First-principles data

Formula & Space group & Functional & Frequency of the highest optical mode at Γ in the computed cell [cm-1] & Mixing energy relative to GaAs and GaSb in the F-43m structure [meV/atom] \\
\hline
ordered GaSb$_{0.875}$As$_{0.125}$ & F-43m & r²SCAN & 225.4 & 15.75 \\